DFT results

When a surface Ir atom (bonded to 9 Ir, and to Cl of the adsorbate; 0.1 Å above the adsorbate-free surface's top heavy atom) beside intact adsorbed SiMe3Cl on bare Ir(111) surface (θ = 0.98 nm⁻²) is calculated with RPBE ΔSCF on r²SCAN+rVV10 geometries (remark: its lab check passed, but had no case like this; at best metastable, as a reacted form is lower), the core-level Ir 4f7/2 binding energy (from the Fermi level, calibrated to one measured line) is 60.50 eV and the core-level Ir 4f7/2 binding-energy shift (relative to the substrate's own line) is -0.30 eV.